- ordered Na₀.₇₅Li₀.₂₅S (P6̄m2, #187): PBE (remark: doubtful: it includes the strain energy of another functional's geometry) ΔHf -0.84 eV per atom
- 1T-HfS₂ (P3̄m1, #164), two-dimensional (2D) nanosheet, 4 layers thick: PBE+D3(BJ) cleavage energy Ecl 0.42 J/m²
- ordered Mg₀.₄Cd₀.₄Zn₀.₂Te (Cm, #8), neutral Zn-on-Cd antisite defect (Zn(Cd)) (site 1 of 2), periodic cell with 30 atoms: HSE03 calculated largest energy gap near the Fermi level 1.980 eV, calculated E_gap (HOMO-LUMO) 1.980 eV
- Co₃MoNiV (C2, #5): WC density of states within about 0.4 eV of the Fermi energy 1.294 states/eV per atom, spin polarization near the Fermi level -25.14 %, maximum local spin moment 0.740 μB
- YInAlN3 (Cm): PBE ΔHf -0.85 eV per atom
- ordered W₀.₅Mo₀.₅O₃ (P4mm, #99), N at the O position (N(O)) (next to 1 W), doped with 16.7% nitrogen: PBEsol lattice parameter a 5.325 Å, ΔV/V (per-atom volumes) 1.370 %
- TaZrN, (100) film, about 8 Å thick, with Hf for the outermost Zr: PBEsol average nearest-neighbor distance 2.115 Å, geometric thickness (center to center of the outermost atoms) 6.155 Å, distance from a substituted site to the nearest host atom in the film 2.065 Å
- zinc-blende NSc(1 1 0) (F4̄3m, #216), film 10.3 angstroms in thickness: PBEsol γ_surf 1.67 J/m²
- α-cristobalite-like CO2 (P41212), (001) surface, 7.0 Å film: HSE06 calculated electronic band gap 7.51 eV
- AlAs₂Ga₂P(112̄0) (P3m1, #156), film 4.0 angstroms in thickness: HSE06@PBE calculated electronic band gap 2.46 eV
- Al₃As₂Ga₃PSb₃(101̄0) (P31m, #157), film 12.5 angstroms in thickness: HSE06@PBE ionisation energy 4.99 eV
- CuAu-type In₀.₅Ga₀.₅P: PBEsol mixing energy relative to InP and GaP in the F4̄3m structure 24.18 meV per atom
- Sn2SiGeO8 (Immm): PBEsol lattice parameter a 6.019 Å, b-axis lattice constant 6.367 Å, unit-cell parameter c 6.491 Å, density ρ 6.224 g/cm^3, average nearest-neighbor distance 1.863 Å, mean Sn–neighbor distance (6 nearest neighbors) 2.045 Å
- Be₃S₂Se₂Zn(112̄0) (R3m, #160), film 9.0 angstroms in thickness: PBE+U (remark: doubtful: it includes the strain energy of another functional's geometry) γ_surf 0.28 J/m²
- cuprite-type Ag₂O(1 1 1), film 10.9 angstroms in thickness: LAK calculated minimum vertical band gap 0.657 eV [lab value: bulk Ag2O (Pn-3m): band gap 1.2 eV]
- AlAs₃GaIn(0 1 0) (Cm, #8), film 6.2 angstroms in thickness: PBE+D3 calculated minimum vertical band gap 0.919 eV
- Bi₄SSb₂Te₈ (C2/m, #12), two-dimensional (2D) nanosheet, 1 monolayer: rVV10 ΔHf -0.13 eV per atom
- Cs₂MnTe₂ (C2/c, #15), Ba at the Cs position (Ba(Cs)), 1 of 12 replaced: HSEsol calculated largest energy gap near the Fermi level 2.517 eV, calculated E_gap (HOMO-LUMO) 0.073 eV, maximum local spin moment 4.429 μB
- ordered AlP₀.₅As₀.₅ (R3m, #160), Pb at the Al position (Pb(Al)) (next to 3 As and 1 P), biaxially strained by +0.5% in the (0001) plane ({111} in cubic notation), substituted fraction 1/14: PBEsol substitution energy 2.29 eV
- Ba3Sr2Al9 (R3m): PET-MAD-S 1.6 (machine-learned potential) ΔHf -0.28 eV per atom
- ordered W₀.₅Mo₀.₅Se₀.₂₅Te₁.₇₅ (Pm, #6), neutral Mo vacancy (V(Mo)) (next to 6 Te and 2 W), vs. pure elements, 24 atoms/cell: rev-vdW-DF2 (remark: doubtful: it includes the strain energy of another functional's geometry) formation enthalpy 1.78 eV
- BiS₃Sb (Cm, #8): GLLB-SC electron band mass 0.32 m0
- MoS₄Zr (P6̄m2, #187), As at the S position (As(S)) (next to 3 Zr), 1 of 16 replaced: PET-OMat-S (machine-learned potential) (remark: doubtful: it includes the strain energy of another functional's geometry) substitution energy 2.31 eV
- TaWC (P3m1): PET-MAD-S 1.6 (machine-learned potential) lowest zone-center optical phonon frequency (negative if imaginary) 104.2 cm-1